Computed values

When CsCl-type RhZn (110) is calculated with DFT-r2SCAN, the surface energy is 1.89 J/m2. When the (01-12) surface of NaTa3N4 [P-3m1] is calculated with DFT-PBE, the surface energy is 1.16 J/m2.